[r2SCAN-D4/SMD//B3LYP-D4] solution-phase Si-Si bond oxidation of Si(SiH₃)(OH)F-SiH₃ (Si cluster model, oxidizer: H₂O₂, solvent: water), 3 additional explicit water molecules, 1 M etchant, stepwise oxidation (remark: this method missed its lab check; the change with temperature is unreliable): log10 of the per-bond transition state theory rate in s⁻¹ at 80 °C in 1 M etchant = 5.5
[r2SCAN-D4/SMD//B3LYP-D4] Si–Si bond cleavage in the silicon cluster model Si(SiH₃)₂(OH)-SiH₃ by HF₂⁻ in the presence of NH₄⁺ in aqueous solution, 1 M pre-complexed etchant, +3 explicit H2O, associative route (remark: this method missed its lab check; the change with temperature is unreliable): log₁₀(k_TST/s⁻¹) per bond (80 °C, [preassociated etchant] = 1 M) = -2.0
[ωB97M-V/C-PCM//B3LYP-D4] the aqueous cleavage of the B-O bond of BF2-OSi(OH)3 (a cluster model of borosilicate glass) by HF2⁻, 3 further explicit waters, etchant at 1 mol/L, associative path (remark: this method missed its lab check; the change with temperature is unreliable; rough, as its top isn't a saddle; a lower path may exist): log10 of the per-bond transition state theory rate in s⁻¹ at 80 °C in 1 M etchant = -3.6
[LC-ωPBE-D3(BJ)/SMD//B3LYP-D4] aqueous cleavage of the Si-N bond of Si(NH2)2F-NHSiH3 (a cluster model of silicon nitride) by acetic acid, extra explicit waters: 3, etchant: 1 M, mechanism: associative (remark: this method missed its lab check; the change with temperature is unreliable; probably overstates the barrier, as another protonated group would leave first; ωB97M-V's Si-N barriers are far below those from measured etch rates): log10 of the per-bond transition state theory rate in s⁻¹ at 80 °C in 1 M etchant = 5.1
[PBE0-D3(BJ)/SMD//B3LYP-D4] the aqueous cleavage of the Ge-H bond of GeH(GeH3)2-H (a cluster model of germanium) by OH⁻, 2 further explicit waters, etchant at 1 mol/L, associative path (remark: this method missed its lab check; the change with temperature is unreliable; rough, as its top isn't a saddle; ωB97M-V's barriers for Ge and SiGe are far above those from measured etch rates): log10 of the per-bond transition state theory rate in s⁻¹ at 80 °C in 1 M etchant = -5.2
[PBE0-D3(BJ)/SMD//B3LYP-D4] aqueous SiH₂(GeH₃)-GeH₃ + NH₂O⁻ reaction (Si–Ge cleavage, SiGe cluster model), extra explicit waters: 3, etchant: 1 M, mechanism: associative (remark: this method missed its lab check; the change with temperature is unreliable; ωB97M-V's barriers for Ge and SiGe are far above those from measured etch rates): log10 of the per-bond transition state theory rate in s⁻¹ at 80 °C in 1 M etchant = 2.4
[PBE0-D3(BJ)/SMD//B3LYP-D4] hydrolysis of the Si–O bond of Si(CH₃)₂(OH)-OSiH₃ (a low-k organosilicate cluster model) in aqueous solution, associative reaction in pure water with 3 more waters included explicitly (remark: this method missed its lab check; the change with temperature is unreliable): log₁₀(k_TST/s⁻¹) per bond (pure H₂O, 80 °C) = -7.1, log₁₀(k_TST/s⁻¹) per bond (pure H₂O, 160 °C) = -5.1
[PBE0-D3(BJ)/SMD//B3LYP-D4] acidic hydrolysis of Ge(OH)₃-OSi(OH)₃ (model cluster for the oxide of SiGe) at its Ge–O bond using H₃O⁺ in aqueous medium, extra explicit waters: 3, etchant: 1 M, mechanism: associative (remark: this method missed its lab check; the change with temperature is unreliable; probably too high, as the hydronium must stay beside the bond): log10 of the per-bond transition state theory rate in s⁻¹ at 80 °C in 1 M etchant = 1.7, log10 of the per-bond transition state theory rate in s⁻¹ at 160 °C in 1 M etchant = 1.6
[LC-ωPBE-D3(BJ)/SMD//B3LYP-D4] Ge–H bond scission by HF₂⁻(aq) in the SiGe model cluster GeH(SiH₃)(OH)–H, extra explicit waters: 3, etchant: 1 M, mechanism: associative (remark: this method missed its lab check; the change with temperature is unreliable; ωB97M-V's barriers for Ge and SiGe are far above those from measured etch rates): log10 of the per-bond transition state theory rate in s⁻¹ at 80 °C in 1 M etchant = -7.0
[LC-ωPBE-D3(BJ)/SMD//B3LYP-D4] splitting of the Si–N linkage of Si(OSiH₃)₂(NH₂)-NHSiH₃ (a molecular model of silicon oxynitride) by HF acting with the H₃O⁺ cation in aqueous media, 1 M pre-complexed etchant, +3 explicit H2O, associative route (remark: this method missed its lab check; the change with temperature is unreliable; probably overstates the barrier, as another protonated group would leave first; another path, with a much lower barrier, may be taken instead; ωB97M-V's Si-N barriers are far below those from measured etch rates): log₁₀(k_TST/s⁻¹) per bond (80 °C, [preassociated etchant] = 1 M) = 7.6
[PBE0-D3(BJ)/SMD//B3LYP-D4] aqueous-phase HF₂⁻-induced scission of the silicon–nitrogen bond in SiH₃-NHSiH₃ (a cluster representing hydrogen-rich nitride or polysilazane), extra explicit waters: 3, etchant: 1 M, mechanism: associative (remark: this method missed its lab check; the change with temperature is unreliable; ωB97M-V's Si-N barriers are far below those from measured etch rates): log10 of the per-bond transition state theory rate in s⁻¹ at 80 °C in 1 M etchant = 4.6
[LC-ωPBE-D3(BJ)/SMD//B3LYP-D4] aqueous-phase H₂O₂ oxidation of the Si-Si bond in a SiH(GeH₃)(SiH₃)-SiH₃ cluster representing SiGe, 3 additional explicit water molecules, 1 M etchant, stepwise oxidation (remark: this method missed its lab check; the change with temperature is unreliable): log10 of the per-bond transition state theory rate in s⁻¹ at 80 °C in 1 M etchant = -11.6
[PBE0-D3(BJ)/SMD//B3LYP-D4] aqueous cleavage of the Si-Si bond of Si(OH)-Si under the dimer of a nine-atom cage cut from Si(100) and capped with H (a cluster model of silicon) by HF, extra explicit waters: 3, etchant: 1 M, mechanism: associative (remark: this method missed its lab check; the change with temperature is unreliable): log10 of the per-bond transition state theory rate in s⁻¹ at 80 °C in 1 M etchant = -0.2
[r2SCAN-D4/SMD//B3LYP-D4] aqueous cleavage of the Ge-S bond of Ge(OH)3-SGeH3 (a cluster model of sulfur-passivated germanium) by H2O2 (keeping its O-O bond), extra explicit waters: 3, etchant: 1 M, mechanism: associative (remark: this method missed its lab check; the change with temperature is unreliable): log10 of the per-bond transition state theory rate in s⁻¹ at 80 °C in 1 M etchant = -1.0
[LC-ωPBE-D3(BJ)/SMD//B3LYP-D4] the aqueous cleavage of the Si-Si bond of SiH(OH)-SiH2 in the ring SiH(OH)(SiH2)3 (a cluster model of amorphous silicon) by HF2⁻, 3 further explicit waters, etchant at 1 mol/L, associative path (remark: this method missed its lab check; the change with temperature is unreliable): log10 of the per-bond transition state theory rate in s⁻¹ at 80 °C in 1 M etchant = 3.5
[ωB97M-V/C-PCM//B3LYP-D4] the aqueous cleavage of the Si-Ge bond of Si(GeH3)2(OH)-GeH3 (a cluster model of SiGe) by HF2⁻, 3 further explicit waters, etchant at 1 mol/L, associative path (remark: this method missed its lab check; the change with temperature is unreliable; ωB97M-V's barriers for Ge and SiGe are far above those from measured etch rates): log10 of the per-bond transition state theory rate in s⁻¹ at 80 °C in 1 M etchant = 2.0
[ωB97M-V/C-PCM//B3LYP-D4] aqueous-phase Si–C scission by HF in the Si(OH)₃-C(SiH₃)₃ cluster model of SiC or SiCO, extra explicit waters: 3, etchant: 1 M, mechanism: associative (remark: this method missed its lab check; the change with temperature is unreliable; rough, as its top isn't a saddle): log10 of the per-bond transition state theory rate in s⁻¹ at 80 °C in 1 M etchant = -6.8
[LC-ωPBE-D3(BJ)/SMD//B3LYP-D4] the aqueous cleavage of the Si-N bond of Si(NHSiH3)2F-NHSiH3 (a cluster model of silicon nitride) by water, 3 further explicit waters, in pure water, associative path (remark: this method missed its lab check; the change with temperature is unreliable; ωB97M-V's Si-N barriers are far below those from measured etch rates): log₁₀(k_TST/s⁻¹) per bond (pure H₂O, 80 °C) = 1.4, log₁₀(k_TST/s⁻¹) per bond (pure H₂O, 160 °C) = 1.7
[ωB97M-V/C-PCM//B3LYP-D4] solution-phase Si-Si bond oxidation of SiF₃-SiH₃ (Si cluster model, oxidizer: H₂O₂, solvent: water), 3 additional explicit water molecules, 1 M etchant, stepwise oxidation (remark: this method missed its lab check; the change with temperature is unreliable): log10 of the per-bond transition state theory rate in s⁻¹ at 80 °C in 1 M etchant = 0.5
[ωB97M-V/C-PCM//B3LYP-D4] aqueous oxidation of the Si-H bond of Si(OSiH3)(SiH3)(OH)-H (a cluster model of silicon with oxygen) by HO2⁻, 3 additional explicit water molecules, 1 M etchant, stepwise oxidation (remark: this method missed its lab check; the change with temperature is unreliable; probably too high, as this functional overestimates saddles with a long O-O bond): log10 of the per-bond transition state theory rate in s⁻¹ at 80 °C in 1 M etchant = 4.0
[PBE0-D3(BJ)/SMD//B3LYP-D4] aqueous cleavage of the Ge-Ge bond of GeH3-GeH3 (a cluster model of germanium) by HF, 3 more waters included explicitly, 1 mol dm⁻³ etchant, proceeds directly with no adduct (remark: this method missed its lab check; the change with temperature is unreliable; ωB97M-V's barriers for Ge and SiGe are far above those from measured etch rates): log10 of the per-bond transition state theory rate in s⁻¹ at 80 °C in 1 M etchant = -11.7
[PBE0-D3(BJ)/SMD//B3LYP-D4] Si-Ge bond oxidation in an aqueous medium with HO₂⁻ as the oxidant (SiGe represented by a SiH₂(OH)-GeH₃ cluster), 3 additional explicit water molecules, 1 M etchant, stepwise oxidation (remark: this method missed its lab check; the change with temperature is unreliable; ωB97M-V's barriers for Ge and SiGe are far above those from measured etch rates): log10 of the per-bond transition state theory rate in s⁻¹ at 80 °C in 1 M etchant = 6.6
[PBE0-D3(BJ)/SMD//B3LYP-D4] wet-etch step in which HCl in water breaks the Al-O bond of the Al₂O₃ cluster model AlF₂(H₂O)-OAl(OH)₂(H₂O), reactants plus 3 explicit H2O, preformed etchant complex conc. 1 M, incoming group attaches to the metal first (remark: this method missed its lab check; the change with temperature is unreliable; the metal has fewer neighbors than in many solids, so may react far more easily than its film; the metal may hold too few waters; ωB97M-V's barriers on metals are below measured ones; forms with a further bridge, which can be much lower, were left out): log₁₀(k_TST/s⁻¹) per bond (80 °C, [preassociated etchant] = 1 M) = 5.3
[LC-ωPBE-D3(BJ)/SMD//B3LYP-D4] breaking of the silicon–silicon bond in Si(SiH₃)(SnH₃)(OH)-SiH₃ (a molecular model of SiGeSn) by the HF₂⁻ ion in water, extra explicit waters: 3, etchant: 1 M, mechanism: associative (remark: this method missed its lab check; the change with temperature is unreliable; B3LYP-D4 and ωB97M-V disagree, so the saddle may be misplaced): log10 of the per-bond transition state theory rate in s⁻¹ at 80 °C in 1 M etchant = -4.1
[LC-ωPBE-D3(BJ)/SMD//B3LYP-D4] the aqueous cleavage of the Si-Si bond of SiF2-Si on an edge of a ten-atom cage cut from silicon and capped with H, as on a (100) face (a cluster model of silicon) by HF, 3 further explicit waters, etchant at 1 mol/L, associative path (remark: this method missed its lab check; the change with temperature is unreliable; B3LYP-D4 and ωB97M-V disagree, so the saddle may be misplaced): log10 of the per-bond transition state theory rate in s⁻¹ at 80 °C in 1 M etchant = -1.2
[r2SCAN-D4/SMD//B3LYP-D4] cleavage of the Zn–O bond of the Zn(OH)(H₂O)₂–OZn(OH)(H₂O)₂ cluster by NH₃ in aqueous solution (model of In, Ga, Zn or Sn oxide, e.g. IGZO or ITO), 3 added explicit waters, c(etchant) = 1 mol/L, via initial addition of the new group to the metal (remark: this method missed its lab check; the change with temperature is unreliable; the metal has fewer neighbors than in many solids, so may react far more easily than its film; the metal may hold too few waters; ωB97M-V's barriers on metals are below measured ones; forms with a further bridge, which can be much lower, were left out): log10 of the per-bond transition state theory rate in s⁻¹ at 80 °C in 1 M etchant = 7.6
[LC-ωPBE-D3(BJ)/SMD//B3LYP-D4] HF₂⁻ attack on Si(OSiH₃)(SiH₃)₂–H (molecular model of native silicon oxide) in water with rupture of the Si–H bond, extra explicit waters: 3, etchant: 1 M, mechanism: associative (remark: this method missed its lab check; the change with temperature is unreliable; rough, as its top isn't a saddle): log10 of the per-bond transition state theory rate in s⁻¹ at 80 °C in 1 M etchant = -1.4
[PBE0-D3(BJ)/SMD//B3LYP-D4] the aqueous cleavage of the Si-H bond of SiH(GeH3)2-H (a cluster model of SiGe) by OH⁻, 3 further explicit waters, etchant at 1 mol/L, associative path (remark: this method missed its lab check; the change with temperature is unreliable): log10 of the per-bond transition state theory rate in s⁻¹ at 80 °C in 1 M etchant = 0.9
[r2SCAN-D4/SMD//B3LYP-D4] the aqueous cleavage of the Si-Si bond of SiHF-Si on an edge of a ten-atom cage cut from silicon and capped with H, as on a (100) face (a cluster model of silicon) by HF, 3 further explicit waters, etchant at 1 mol/L, associative path (remark: this method missed its lab check; the change with temperature is unreliable; B3LYP-D4 and ωB97M-V disagree, so the saddle may be misplaced): log10 of the per-bond transition state theory rate in s⁻¹ at 80 °C in 1 M etchant = 0.7
[r2SCAN-D4/SMD//B3LYP-D4] cleavage of the Si–H bond in SiH₂(SiH₃)-H (Si cluster model) by aqueous OH⁻, extra explicit waters: 3, etchant: 1 M, mechanism: associative (remark: this method missed its lab check; the change with temperature is unreliable): log10 of the per-bond transition state theory rate in s⁻¹ at 80 °C in 1 M etchant = 2.4
[PBE0-D3(BJ)/SMD//B3LYP-D4] aqueous cleavage of the Ge-O bond of Ge(OH)3-OH by H2O2 (keeping its O-O bond), extra explicit waters: 3, etchant: 1 M, mechanism: associative (remark: this method missed its lab check; the change with temperature is unreliable): log10 of the per-bond transition state theory rate in s⁻¹ at 80 °C in 1 M etchant = 1.9
[PBE0-D3(BJ)/SMD//B3LYP-D4] the aqueous cleavage of the Si-C bond of Si(OH)F2-CH3 (a cluster model of a low-k organosilicate) by HF2⁻, 3 further explicit waters, etchant at 1 mol/L, associative path (remark: this method missed its lab check; the change with temperature is unreliable; B3LYP-D4 and ωB97M-V disagree, so the saddle may be misplaced): log10 of the per-bond transition state theory rate in s⁻¹ at 80 °C in 1 M etchant = -7.7